Computed values

Q: What does DD-RSH-CAM give for ZrRb2Cl2Br4 (C2/m) (+1% [010] uniaxial strain)?
A: The calculated band-gap energy is 5.71 eV.

Task: estimate the LDA result for Ga3In2As4Sb (Cm) (lattice fixed to that of In2Al3As4Sb).
Answer: calculated band-gap energy 0.00 eV

Task: estimate the r²SCAN result for LiNbOsSn (F-43m).
Answer: calculated band-gap energy 0.55 eV

Task: estimate the r²SCAN result for Cs4Li4PoTe3 (I4mm).
Answer: calculated band-gap energy 2.64 eV

Task: estimate the TASK result for MoN2 (P-6m2) ((0001)-plane biaxial strain: +2.25%).
Answer: calculated band-gap energy 0.87 eV

Task: estimate the HSE06+D3(BJ) result for AlTe (R3m) (at p = 2 GPa).
Answer: calculated band-gap energy 1.15 eV

Q: What does DD-r2SCANH give for CdK2SiO4 (I-4)?
A: The calculated band-gap energy is 6.38 eV.

Q: What does GW (G0W0 from HSE06) give for Zn3MgSe4 (P-4m2) (lattice fixed to that of MgZn3S4)?
A: The calculated band-gap energy is 3.92 eV.

Task: estimate the LDA (VWN) result for Cu4Li2Pt (I4/mmm).
Answer: calculated band-gap energy 0.00 eV

Q: What does SCAN give for Al3GaP2Sb2 (P-4m2)?
A: The calculated band-gap energy is 1.07 eV.

Q: What does HSE03 give for Ni4MnSc (F-43m)?
A: The calculated band-gap energy is 0.00 eV.

Task: estimate the CAM-B3LYP result for Be2HgCd3Te6 (P3m1).
Answer: calculated band-gap energy 3.67 eV

Q: What does PBE0 give for stannite HgCu2GeS4 ((110)-plane biaxial strain: +0.5%)?
A: The calculated band-gap energy is 1.76 eV.
Experimentally, unstrained HgCu2GeS4 (high-temperature orthorhombic, Pmn21) has a band gap of 1.6 eV.

Task: estimate the HSE result for Mg2TeS (Cm).
Answer: calculated band-gap energy 2.80 eV

Q: What does HSE give for Ti2SnCGe2 (I-4m2) (remark: doubtful: it relaxed to a cell whose proportions differ from the given one's by over 8%)?
A: The calculated band-gap energy is 0.00 eV.

Task: estimate the DD-RSH-CAM result for LaS2 (C2/m).
Answer: calculated band-gap energy 3.05 eV